Calculated properties

* InGa2Al2As5 (space group R3m): PET-MAD-S 1.6 (machine-learned potential) elastic stiffness c44 32.42 GPa
* Zn2CdMn3Te6 (space group P312, trigonal): SevenNet-l3i5 (machine-learned potential) (remark: not the ground state) elastic stiffness c44 7.53 GPa, max. Γ phonon freq. (computed cell) 161.2 cm^-1
* CoNiCu (space group I4mm, tetragonal): MACE-MPA-0 (machine-learned potential) elastic stiffness c44 108.9 GPa
* In2GaAl2P5 (space group R3m): PET-MAD-S 1.6 (machine-learned potential) elastic stiffness c44 34.45 GPa
* trigonal LiNbO3: GGA-PBE elastic stiffness c44 31.80 GPa, Poisson's ratio (Hill) 0.321, polycrystalline P-wave velocity 5.901 km s⁻¹, transverse wave speed cT in a polycrystalline solid 3.029 km s⁻¹, Debye temperature (elastic) 455.1 K; vs observed: C44 60 GPa (single crystal, constant field), Poisson's ratio 0.261 (trigonal, single crystal, 298 K, Hill average of single-crystal constants, adiabatic, ultrasonic pulse), longitudinal speed of sound 6.57 km/s (acoustic velocity for backward Brillouin scattering), transverse speed of sound 3600 m/s (single crystal, quasi-shear wave, about 5 deg from Z axis in Y-Z plane), Debye temperature 503 K (diffraction, niobium-rich crystal, X-ray Debye-Waller factor)
* MoFeAl (space group I4mm, tetragonal): EAM (force field) elastic stiffness c44 64.11 GPa, Poisson's ratio (Hill) 0.343, polycrystalline P-wave velocity 4.727 km s⁻¹, transverse wave speed cT in a polycrystalline solid 2.313 km s⁻¹, Debye temperature (elastic) 317.9 K
* Ti3Ta3Al2C4 (space group P3m1, trigonal): MACE-MPA-0 (machine-learned potential) elastic stiffness c44 139.8 GPa, Poisson's ratio (Hill) 0.234
* Al5GaN6 (space group P31m): SevenNet-l3i5+D3(BJ) (machine-learned potential) elastic stiffness c44 103.8 GPa, Poisson's ratio (Hill) 0.264, Vickers hardness HV from an empirical formula 16.95 GPa, polycrystalline P-wave velocity 9.626 km s⁻¹, transverse wave speed cT in a polycrystalline solid 5.452 km s⁻¹, Debye temperature (elastic) 822.3 K
* V2MnFe (space group P4/mmm): MACE-MPA-0 (machine-learned potential) elastic stiffness c44 91.50 GPa, Poisson's ratio (Hill) 0.304
* LaCeO2Te (space group I4mm, tetragonal): MACE-MPA-0 (machine-learned potential) elastic stiffness c44 30.25 GPa
* ordered Mg0.5Zn0.5SiO3 (space group R3, rhombohedral): MACE-MPA-0 (machine-learned potential) elastic stiffness c44 55.93 GPa, max. Γ phonon freq. (computed cell) 749.5 cm^-1, Poisson's ratio (Hill) 0.285, polycrystalline P-wave velocity 8.253 km s⁻¹, transverse wave speed cT in a polycrystalline solid 4.524 km s⁻¹, Debye temperature (elastic) 717.1 K
* bct Si (space group I4/mmm, tetragonal): r²SCAN+rVV10 elastic stiffness c44 54.76 GPa
* ZnSiO3 (space group R32, rhombohedral): rigid-ion Morse (force field) elastic stiffness c44 44.16 GPa, Poisson's ratio (Hill) 0.349, polycrystalline P-wave velocity 7.780 km s⁻¹, transverse wave speed cT in a polycrystalline solid 3.744 km s⁻¹, Debye temperature (elastic) 603.5 K
* LaNbN2Cl2 (space group R3m): PET-OMat-S+D3(BJ) (machine-learned potential) elastic stiffness c44 12.58 GPa, Poisson's ratio (Hill) 0.357
* ordered In0.6Ga0.4P (space group I-4m2, tetragonal): PET-OMAD-S (machine-learned potential) elastic stiffness c44 44.42 GPa
* ordered GaAs0.2Sb0.8 (space group I-4m2, tetragonal): GGA-PBE (remark: doubtful) elastic stiffness c44 36.25 GPa, Poisson's ratio (Hill) 0.246, Vickers hardness HV from an empirical formula 4.379 GPa, polycrystalline P-wave velocity 4.046 km s⁻¹, transverse wave speed cT in a polycrystalline solid 2.347 km s⁻¹, Debye temperature (elastic) 253.2 K
* Zn6Te3S2Se (space group P-4m2, tetragonal): Stillinger-Weber (force field) elastic stiffness c44 37.56 GPa, max. Γ phonon freq. (computed cell) 419.9 cm^-1, formation energy referenced to the P-4m2 phases of Zn6S5Se and Zn6Te5Se 29.63 meV atom⁻¹
* InGa2Al2Sb5 (space group R3m): PET-OMat-S+D3(BJ) (machine-learned potential) elastic stiffness c44 22.93 GPa
* wurtzite MgSe (space group P6_3mc, hexagonal): LDA elastic stiffness c44 13.93 GPa, Poisson's ratio (Hill) 0.367, polycrystalline P-wave velocity 4.571 km s⁻¹, transverse wave speed cT in a polycrystalline solid 2.095 km s⁻¹, Debye temperature (elastic) 237.5 K
* K5Sr2P3 (space group I4/mmm, tetragonal): r²SCAN elastic stiffness c44 12.64 GPa, Poisson's ratio (Hill) 0.248, polycrystalline P-wave velocity 4.178 km s⁻¹, transverse wave speed cT in a polycrystalline solid 2.419 km s⁻¹, Debye temperature (elastic) 247.7 K
* CdSnPAs (space group R3m, rhombohedral): PET-OMAD-S (machine-learned potential) elastic stiffness c44 18.54 GPa
* InScGa2O6 (space group R3, rhombohedral): MACE-MPA-0 (machine-learned potential) elastic stiffness c44 69.89 GPa, max. Γ phonon freq. (computed cell) 626.2 cm^-1, formation energy referenced to the R3 phases of InGa3O6 and InSc3O6 13.45 meV atom⁻¹, Poisson's ratio (Hill) 0.319, polycrystalline P-wave velocity 6.845 km s⁻¹, transverse wave speed cT in a polycrystalline solid 3.531 km s⁻¹
* CoAl4 (space group R-3m, rhombohedral): SevenNet-l3i5 (machine-learned potential) elastic stiffness c44 21.39 GPa
* AgBiOTe (space group P4/nmm, tetragonal): GGA-PBEsol elastic stiffness c44 35.25 GPa
* alpha-Al2O3 (space group R-3c): rigid-ion Morse (force field) elastic stiffness c44 113.8 GPa, Poisson's ratio (Hill) 0.289, polycrystalline P-wave velocity 10.58 km s⁻¹, transverse wave speed cT in a polycrystalline solid 5.761 km s⁻¹, Debye temperature (elastic) 943.6 K; vs observed: C44 146.7 GPa (trigonal (rhombohedral), single crystal), Poisson's ratio 0.27 (α, ceramic, ~99% pure), longitudinal speed of sound 11.1 km/s (sapphire, single crystal), transverse speed of sound 6.38 km/s (α-corundum structure, polycrystal, bulk density 3.974 g/cm3), Debye temperature 1000 K (sapphire, approximate value)
* CeNi2SiGe (space group I4mm, tetragonal): SevenNet-l3i5 (machine-learned potential) elastic stiffness c44 49.17 GPa
* SnSi2Ge3 (space group P3m1): GGA-PBEsol elastic stiffness c44 39.84 GPa
* AlB2-type YB2: PET-OMAD-S (machine-learned potential) elastic stiffness c44 153.9 GPa, Poisson's ratio (Hill) 0.152, polycrystalline P-wave velocity 8.107 km s⁻¹, transverse wave speed cT in a polycrystalline solid 5.195 km s⁻¹, Debye temperature (elastic) 745.6 K
* CoCu2 (space group I4/mmm, tetragonal): PET-OMat-S (machine-learned potential) elastic stiffness c44 88.08 GPa, Poisson's ratio (Hill) 0.346, polycrystalline P-wave velocity 5.107 km s⁻¹, transverse wave speed cT in a polycrystalline solid 2.476 km s⁻¹, Debye temperature (elastic) 366.9 K
* TiW3Al2C2 (space group P3m1, trigonal): PET-OMat-S (machine-learned potential) elastic stiffness c44 118.5 GPa
* MgTiNi2Bi2 (space group R3m, rhombohedral): GGA-PBEsol elastic stiffness c44 53.70 GPa
* InGaSbBi (space group R3m, rhombohedral): PET-MAD-S 1.6 (machine-learned potential) elastic stiffness c44 20.10 GPa